DFT results

wurtzite GaN [P63mc], Hg on Ga's site, charge 0, spin 1/2, about Cs symmetry; r²SCAN on HSE06 geometries; combined contribution of all gallium atoms to the net spin magnetisation -0.01 electrons; combined contribution of all mercury atoms to the net spin magnetisation 0.07 electrons; combined contribution of all nitrogen atoms to the net spin magnetisation 0.94 electrons
beta-Ga2O3 [No. 12], Se dopant on an O site, net charge +1, electron spin 1/2, host O site with 3 bonds to Ga averaging 1.91 Å, symmetry close to C1; r²SCAN on HSE06 geometries (remark: this charge is never the stable one); combined contribution of all gallium atoms to the net spin magnetisation 0.04 electrons; combined contribution of all oxygen atoms to the net spin magnetisation 0.43 electrons; combined contribution of all selenium atoms to the net spin magnetisation 0.52 electrons